First-principles data

We ran r2SCAN meta-GGA on Sc2Cu4Ni2Ge (space group C2/m) and found that its DOS near EF (about ±0.4 eV) is 0.483 states/eV per atom and its mixing enthalpy with respect to C2/m Sc₂Ni₆Ge and C2/m Sc₂Cu₆Ge is -20.93 meV/atom. When Ta₂W₃ (space group Fmmm) is calculated with DFT (PBEsol), the DOS near EF (about ±0.4 eV) is 0.554 states/eV per atom. When a (001)-oriented film of Pd₆NiAl₂ (film thickness ca. 12 Å, Miller indices {110} in the underlying tetragonal lattice, Ga substitution at the outermost Al positions) is calculated with DFT (PBEsol), the DOS near EF (about ±0.2 eV) is 0.683 states/eV per atom. When Si incorporated on the Ga sublattice (Si(Ga)) (5-fold site) in Sr₂MgGa₃Al₄ (space group C222) (substituted fraction x = 1/9) is calculated with PET-OMAD-S (machine-learned potential), the substitution energy E_sub is 0.2 eV. When Cd incorporated on the Al sublattice (Cd(Al)) (12-fold site) in Mn₂CoAl₃ (space group P4/mmm) (substituted fraction x = 1/12) is calculated with DFT (PBEsol), the substitution energy E_sub is 1.5 eV. When the (1 1 0) facet of FePt₅Zn₄ (space group P4/mmm) (7.9 Å thick film) is calculated with optB88-vdW, the work function φ is 4.5 eV. We ran r²SCAN-L on the (1 1 0) facet of TiPdNiSn (space group F4̄3m) (6.6 Å thick film) (remark: doubtful: it includes the strain energy of another functional's geometry) and found that its E_surf is 1.3 J/m2. We ran HISS on Y₂CuO₄ (space group I4/mmm) and found that its calculated energy gap is 0.0 eV. When a (001)-oriented film of ScPdGa (slab thickness of about 8 Å) is calculated with DFT-LDA, the work function φ is 4.6 eV. When the (101̄0) facet of CaLa₂ZrO₆ (space group R3̄) (6.9 Å thick film) is calculated with r²SCAN+D3(BJ)-ATM (remark: doubtful: it includes the strain energy of another functional's geometry), the E_surf is 1.2 J/m2. When Ta incorporated on the Nb sublattice (Ta(Nb)) in monoclinic aluminum niobate (space group C2/m) (substituted fraction x = 1/6) is calculated with DFT (PBEsol), the substitution energy E_sub is -0.5 eV. We ran r2SCAN meta-GGA on the (11-20) surface of Ta3Cu2Al3 (space group P3m1) (8.7 Å film) and found that its E_surf is 1.8 J/m2. We ran OFR2 on the (0 0 1) facet of NiZnAs (space group P4/nmm) (16.6 Å thick film) and found that its DOS near EF (about ±0.2 eV) is 0.541 states/eV per atom. We ran PET-OMat-S (machine-learned potential) on Ba substituting for Sr (10-fold site) in Sr4OCl6 (space group P63mc) (1 in 16) and found that its substitution energy E_sub is 0.0 eV. We ran SevenNet-l3i5 (machine-learned potential) on the (1 1 0) facet of V₄MoMn₅ (space group P4/mmm) (6.0 Å thick film) and found that its E_surf is 3.0 J/m2. When the (101̄0) facet of SrRuGe₃ (space group P6₃/mmc) (10.6 Å thick film) is calculated with r²SCAN+rVV10, the DOS near EF (about ±0.2 eV) is 0.605 states/eV per atom. When Al incorporated on the Ga sublattice (Al(Ga)) in BaPd₃Ga₂ (space group P6/mmm) (substituted fraction x = 1/12) is calculated with r2SCAN meta-GGA, the substitution energy E_sub is -0.1 eV. We ran DFT (PBEsol) on the (010) surface of CdZn2Te3 (space group Imm2) (13.2 Å film) and found that its IP is 5.2 eV. We ran WC on ZnHgAs4 (space group F222) and found that its DOS near EF (about ±0.4 eV) is 0.137 states/eV per atom. When the (110) surface of MnBiO4 (space group I41/amd) (5.1 Å film) is calculated with DFT (PBEsol), the highest spin moment of any atom is 1.467 μB. We ran MACE-MPA-0 (machine-learned potential) on Rb₂TcBr₂I₄ (space group C2/m) and found that its volume per atom is 41 Å³ per atom. When the (101̄1) facet of Ta₃C₂ (space group R3̄c) (6.7 Å thick film) is calculated with r2SCAN meta-GGA, the work function φ is 3.6 eV. We ran SOGGA on the (101̄1) facet of RhPt₄ (space group R3̄m) (4.8 Å thick film) and found that its DOS near EF (about ±0.2 eV) is 1.740 states/eV per atom. When the neutral Ni self-interstitial (Niᵢ) in Ni₂AgTe₃ (space group P3̄m1) (calculated in a cell of 36 atoms) is calculated with DFT (PBEsol), the DOS near EF (about ±0.4 eV) is 0.415 states/eV per atom.